## a shorted capacitor of wurtzite Al0.67Sc0.33N (0001) between Ti-ended TiN(111) electrodes, 8 cation planes thick, ordered alloy with zigzag chains of the rarer cation, rock-salt TiN strained to fit the film, abrupt single-domain model, with 1/3 H added for each outermost cation at its top interface, at the bottom electrode
TASK on r2SCAN+rVV10 geometries results
remark: the same calculation in r2SCAN+rVV10 missed its lab check; the electrode is strained by up to 5.6%; includes any change in the interface's bonding
change in electron Schottky barrier height on polarization reversal (P away from minus toward the electrode): -1.18 eV

## (111)-oriented polar orthorhombic Hf0.5Zr0.5O2 (space group Pca2_1) between short-circuited (0001)-oriented ruthenium electrodes, 6 cation planes thick, ordered alloy, hcp Ru strained to fit the film, abrupt single-domain model, polarization counted from cubic fluorite, with W in place of the metal of the electrode's first plane at its top interface, at the top electrode
LDA on r2SCAN+rVV10 geometries results
remark: the same calculation in r2SCAN+rVV10 missed its lab check; includes any change in the interface's bonding
change in electron Schottky barrier height on polarization reversal (P away from minus toward the electrode): 0.25 eV

## (111)-oriented polar orthorhombic ZrO2 (space group Pca2_1) between short-circuited (0001)-oriented ruthenium electrodes, 6 cation planes thick, hcp Ru strained to fit the film, abrupt single-domain model, polarization counted from cubic fluorite, with 1/2 F added for each outermost cation at its top interface, at the top electrode
PBEsol on r2SCAN+rVV10 geometries results
remark: the same calculation in r2SCAN+rVV10 missed its lab check; rough, as the potential in the film isn't linear; includes any change in the interface's bonding
change in electron Schottky barrier height on polarization reversal (P away from minus toward the electrode): -0.22 eV

## a shorted capacitor of wurtzite AlN (0001) between Pt(111) electrodes, 8 cation planes thick, fcc Pt strained to fit the film, abrupt single-domain model, with 1/3 H added for each outermost cation at its top interface, at the bottom electrode
LDA on r2SCAN+rVV10 geometries results
remark: the same calculation in r2SCAN+rVV10 missed its lab check; an electrode reconstructed; includes any change in the interface's bonding
change in electron Schottky barrier height on polarization reversal (P away from minus toward the electrode): 0.05 eV